Simulation summary

AgPtRuTi (Pmmm)
functional: DFT (PBEsol)
density of states within about 0.2 eV of the Fermi energy: 0.883 states/eV per atom
⟨vF⟩: 2.824 10⁵ m/s
Voigt–Reuss–Hill shear modulus: 102.7 GPa
VRH Young's modulus: 267.1 GPa
direction-averaged ωp: 4.100 eV
bulk resistivity × MFP, directional mean: 10.06 10⁻¹⁶ Ω m²

NbReS3Se (P3m1)
functional: DFT-LDA
density of states within about 0.2 eV of the Fermi energy: 0.723 states/eV per atom

L21 HfInPd2
functional: DFT-LDA
density of states within about 0.2 eV of the Fermi energy: 0.573 states/eV per atom
⟨vF⟩: 4.581 10⁵ m/s

Mg2Pd3Sb (P-3m1)
functional: DFT (PBEsol)
density of states within about 0.2 eV of the Fermi energy: 0.372 states/eV per atom
Voigt–Reuss–Hill shear modulus: 37.45 GPa
VRH Young's modulus: 101.5 GPa
C11: 185.2 GPa
C12: 86.54 GPa
C13: 75.06 GPa

LiSe2Y (P4/mmm), same cell size and shape as LiYS2
functional: vdW-DF3-opt1
density of states within about 0.2 eV of the Fermi energy: 0.123 states/eV per atom

Al3Pd5 (Cmmm), same cell size and shape as Ni5Al3
functional: DFT (PBEsol)
density of states within about 0.2 eV of the Fermi energy: 0.273 states/eV per atom

InMgPdTi (F-43m), same cell size and shape as MgScPdIn
functional: OFR2
density of states within about 0.2 eV of the Fermi energy: 0.564 states/eV per atom
⟨vF⟩: 3.729 10⁵ m/s

ordered PbGe0.5Sn0.5 (P3m1)
functional: hybrid DFT (HSE06)
density of states within about 0.2 eV of the Fermi energy: 0.113 states/eV per atom
Voigt–Reuss–Hill shear modulus: 18.29 GPa
VRH Young's modulus: 47.26 GPa
C11: 62.95 GPa
C12: 28.89 GPa
C13: 21.43 GPa